Q: What does r2SCAN give for orthorhombic ZnCdS₂ (space group Pmc2₁)?
A: The rms vibrational amplitude of cadmium along a single axis at T = 0 K is 0.045 Å, the rms vibrational amplitude of zinc along a single axis at T = 0 K is 0.049 Å and the rms vibrational amplitude of sulfur along a single axis at T = 0 K is 0.051 Å.

Q: What does r2SCAN give for rhombohedral GaAuO₂ (space group R3̄m)?
A: The rms vibrational amplitude of gold along a single axis at T = 0 K is 0.031 Å, the rms vibrational amplitude of gallium along a single axis at T = 0 K is 0.036 Å and the rms vibrational amplitude of oxygen along a single axis at T = 0 K is 0.050 Å.

Q: What does r2SCAN+U give for KFe3(SeO4)2(OH)6 (space group R-3m)?
A: The rms vibrational amplitude of potassium along a single axis at T = 0 K is 0.060 Å, the rms vibrational amplitude of iron along a single axis at T = 0 K is 0.042 Å, the rms vibrational amplitude of hydrogen along a single axis at T = 0 K is 0.135 Å, the rms vibrational amplitude of selenium along a single axis at T = 0 K is 0.037 Å and the rms vibrational amplitude of oxygen along a single axis at T = 0 K is 0.062 Å.

Q: What does r2SCAN give for B11 ZrAg (space group P4/nmm)?
A: The rms vibrational amplitude of zirconium along a single axis at T = 0 K is 0.037 Å and the rms vibrational amplitude of silver along a single axis at T = 0 K is 0.040 Å.

Q: What does r2SCAN give for trigonal BaSi₄O₉ (space group P321)?
A: The rms vibrational amplitude of barium along a single axis at T = 0 K is 0.038 Å, the rms vibrational amplitude of silicon along a single axis at T = 0 K is 0.039 Å and the rms vibrational amplitude of oxygen along a single axis at T = 0 K is 0.052 Å.

Q: What does r2SCAN+U give for barbosalite (Fe₃P₂O₁₀H₂)?
A: The rms vibrational amplitude of iron along a single axis at T = 0 K is 0.041 Å, the rms vibrational amplitude of hydrogen along a single axis at T = 0 K is 0.130 Å, the rms vibrational amplitude of phosphorus along a single axis at T = 0 K is 0.039 Å and the rms vibrational amplitude of oxygen along a single axis at T = 0 K is 0.059 Å.

Task: estimate the r2SCAN+rVV10 result for Cs3SbSe3 (space group P213).
Answer: rms vibrational amplitude of cesium along a single axis at T = 0 K 0.054 Å, rms vibrational amplitude of antimony along a single axis at T = 0 K 0.049 Å and rms vibrational amplitude of selenium along a single axis at T = 0 K 0.056 Å

Q: What does r2SCAN give for hexagonal TaRhBa₂O₆ (space group P6₃/mmc)?
A: The rms vibrational amplitude of barium along a single axis at T = 0 K is 0.036 Å, the rms vibrational amplitude of rhodium along a single axis at T = 0 K is 0.029 Å, the rms vibrational amplitude of tantalum along a single axis at T = 0 K is 0.026 Å and the rms vibrational amplitude of oxygen along a single axis at T = 0 K is 0.057 Å.

Q: What does r2SCAN give for hexagonal strontium metaantimonate (space group P6₃/mcm)?
A: The rms vibrational amplitude of strontium along a single axis at T = 0 K is 0.041 Å, the rms vibrational amplitude of antimony along a single axis at T = 0 K is 0.031 Å and the rms vibrational amplitude of oxygen along a single axis at T = 0 K is 0.055 Å.

Task: estimate the r2SCAN+rVV10 result for orthorhombic NbCu₃Te₂Se₂ (space group Cmm2).
Answer: rms vibrational amplitude of copper along a single axis at T = 0 K 0.049 Å, rms vibrational amplitude of niobium along a single axis at T = 0 K 0.035 Å, rms vibrational amplitude of tellurium along a single axis at T = 0 K 0.038 Å and rms vibrational amplitude of selenium along a single axis at T = 0 K 0.042 Å

Q: What does r2SCAN+U give for orthorhombic MoPO₄ (space group Cmcm)?
A: The rms vibrational amplitude of molybdenum along a single axis at T = 0 K is 0.032 Å, the rms vibrational amplitude of phosphorus along a single axis at T = 0 K is 0.038 Å and the rms vibrational amplitude of oxygen along a single axis at T = 0 K is 0.054 Å.

Task: estimate the r2SCAN result for triclinic HfNa₂Si₂O₇ (space group P1̄).
Answer: rms vibrational amplitude of sodium along a single axis at T = 0 K 0.070 Å, rms vibrational amplitude of hafnium along a single axis at T = 0 K 0.028 Å, rms vibrational amplitude of silicon along a single axis at T = 0 K 0.040 Å and rms vibrational amplitude of oxygen along a single axis at T = 0 K 0.058 Å

Task: estimate the r2SCAN+rVV10 result for hexagonal CuKTe (space group P6₃/mmc).
Answer: rms vibrational amplitude of potassium along a single axis at T = 0 K 0.063 Å, rms vibrational amplitude of copper along a single axis at T = 0 K 0.051 Å and rms vibrational amplitude of tellurium along a single axis at T = 0 K 0.041 Å

Q: What does r2SCAN give for rhombohedral Sr₆CaSnB₆O₁₈ (space group R3̄)?
A: The rms vibrational amplitude of strontium along a single axis at T = 0 K is 0.041 Å, the rms vibrational amplitude of calcium along a single axis at T = 0 K is 0.047 Å, the rms vibrational amplitude of tin along a single axis at T = 0 K is 0.031 Å, the rms vibrational amplitude of boron along a single axis at T = 0 K is 0.053 Å and the rms vibrational amplitude of oxygen along a single axis at T = 0 K is 0.060 Å.

Q: What does r2SCAN+rVV10 give for orthorhombic lead dibromide?
A: The rms vibrational amplitude of lead along a single axis at T = 0 K is 0.045 Å and the rms vibrational amplitude of bromine along a single axis at T = 0 K is 0.051 Å.

Task: estimate the r2SCAN result for cubic Zn₃MgSe₄ (space group P4̄3m).
Answer: rms vibrational amplitude of magnesium along a single axis at T = 0 K 0.059 Å, rms vibrational amplitude of zinc along a single axis at T = 0 K 0.049 Å and rms vibrational amplitude of selenium along a single axis at T = 0 K 0.043 Å

Q: What does r2SCAN+rVV10 give for triclinic MgBi₂F₁₂ (space group P1̄)?
A: The rms vibrational amplitude of bismuth along a single axis at T = 0 K is 0.033 Å, the rms vibrational amplitude of magnesium along a single axis at T = 0 K is 0.053 Å and the rms vibrational amplitude of fluorine along a single axis at T = 0 K is 0.067 Å.

Task: estimate the r2SCAN+rVV10 result for rhombohedral Sr₃P₂S₈ (space group R3̄c).
Answer: rms vibrational amplitude of strontium along a single axis at T = 0 K 0.048 Å, rms vibrational amplitude of phosphorus along a single axis at T = 0 K 0.050 Å and rms vibrational amplitude of sulfur along a single axis at T = 0 K 0.058 Å

Q: What does r2SCAN+rVV10 give for rhombohedral InCdSbTe (space group R3m)?
A: The rms vibrational amplitude of cadmium along a single axis at T = 0 K is 0.049 Å, the rms vibrational amplitude of indium along a single axis at T = 0 K is 0.044 Å, the rms vibrational amplitude of antimony along a single axis at T = 0 K is 0.042 Å and the rms vibrational amplitude of tellurium along a single axis at T = 0 K is 0.042 Å.

Q: What does r2SCAN give for SrZn(SeO4)2 (space group R-3)?
A: The rms vibrational amplitude of strontium along a single axis at T = 0 K is 0.051 Å, the rms vibrational amplitude of zinc along a single axis at T = 0 K is 0.045 Å, the rms vibrational amplitude of selenium along a single axis at T = 0 K is 0.037 Å and the rms vibrational amplitude of oxygen along a single axis at T = 0 K is 0.063 Å.

Q: What does r2SCAN give for tetragonal V₂MgK₂O₇ (space group P4₂/mnm)?
A: The rms vibrational amplitude of potassium along a single axis at T = 0 K is 0.068 Å, the rms vibrational amplitude of magnesium along a single axis at T = 0 K is 0.056 Å, the rms vibrational amplitude of vanadium along a single axis at T = 0 K is 0.043 Å and the rms vibrational amplitude of oxygen along a single axis at T = 0 K is 0.069 Å.

Task: estimate the r2SCAN+U result for orthorhombic V₂CoMg₂O₈ (space group Cmce).
Answer: rms vibrational amplitude of magnesium along a single axis at T = 0 K 0.051 Å, rms vibrational amplitude of cobalt along a single axis at T = 0 K 0.041 Å, rms vibrational amplitude of vanadium along a single axis at T = 0 K 0.036 Å and rms vibrational amplitude of oxygen along a single axis at T = 0 K 0.056 Å

Q: What does r2SCAN+rVV10 give for defect chalcopyrite zinc indium selenide?
A: The rms vibrational amplitude of zinc along a single axis at T = 0 K is 0.050 Å, the rms vibrational amplitude of indium along a single axis at T = 0 K is 0.042 Å and the rms vibrational amplitude of selenium along a single axis at T = 0 K is 0.045 Å.

Task: estimate the r2SCAN+rVV10 result for tetragonal Cd₂HgMgS₄ (space group I4̄2m).
Answer: rms vibrational amplitude of magnesium along a single axis at T = 0 K 0.060 Å, rms vibrational amplitude of mercury along a single axis at T = 0 K 0.046 Å, rms vibrational amplitude of cadmium along a single axis at T = 0 K 0.047 Å and rms vibrational amplitude of sulfur along a single axis at T = 0 K 0.054 Å

Q: What does r2SCAN+rVV10 give for MnGe2Te4 (space group R-3m)?
A: The rms vibrational amplitude of manganese along a single axis at T = 0 K is 0.047 Å, the rms vibrational amplitude of germanium along a single axis at T = 0 K is 0.048 Å and the rms vibrational amplitude of tellurium along a single axis at T = 0 K is 0.041 Å.

Task: estimate the r2SCAN+U result for spinel manganous ferrite.
Answer: rms vibrational amplitude of manganese along a single axis at T = 0 K 0.042 Å, rms vibrational amplitude of iron along a single axis at T = 0 K 0.040 Å and rms vibrational amplitude of oxygen along a single axis at T = 0 K 0.053 Å

Task: estimate the r2SCAN result for tetragonal AlGaCu₂Se₄ (space group I4̄2m).
Answer: rms vibrational amplitude of copper along a single axis at T = 0 K 0.053 Å, rms vibrational amplitude of gallium along a single axis at T = 0 K 0.044 Å, rms vibrational amplitude of aluminum along a single axis at T = 0 K 0.052 Å and rms vibrational amplitude of selenium along a single axis at T = 0 K 0.042 Å

Task: estimate the r2SCAN+U result for Ba2Sr2Fe4O11 (space group Cmmm).
Answer: rms vibrational amplitude of barium along a single axis at T = 0 K 0.034 Å, rms vibrational amplitude of strontium along a single axis at T = 0 K 0.038 Å, rms vibrational amplitude of iron along a single axis at T = 0 K 0.038 Å and rms vibrational amplitude of oxygen along a single axis at T = 0 K 0.060 Å

Task: estimate the r2SCAN result for triclinic La₂B₄O₉ (space group P1̄).
Answer: rms vibrational amplitude of lanthanum along a single axis at T = 0 K 0.032 Å, rms vibrational amplitude of boron along a single axis at T = 0 K 0.050 Å and rms vibrational amplitude of oxygen along a single axis at T = 0 K 0.052 Å

Task: estimate the r2SCAN result for layered perovskite Ti₂Ca₃O₇.
Answer: rms vibrational amplitude of calcium along a single axis at T = 0 K 0.049 Å, rms vibrational amplitude of titanium along a single axis at T = 0 K 0.039 Å and rms vibrational amplitude of oxygen along a single axis at T = 0 K 0.058 Å

Task: estimate the r2SCAN result for CaTi(SO4)3 (space group R3c).
Answer: rms vibrational amplitude of calcium along a single axis at T = 0 K 0.050 Å, rms vibrational amplitude of titanium along a single axis at T = 0 K 0.040 Å, rms vibrational amplitude of sulfur along a single axis at T = 0 K 0.043 Å and rms vibrational amplitude of oxygen along a single axis at T = 0 K 0.066 Å

Task: estimate the r2SCAN result for α-WLa₂O₆.
Answer: rms vibrational amplitude of lanthanum along a single axis at T = 0 K 0.034 Å, rms vibrational amplitude of tungsten along a single axis at T = 0 K 0.028 Å and rms vibrational amplitude of oxygen along a single axis at T = 0 K 0.060 Å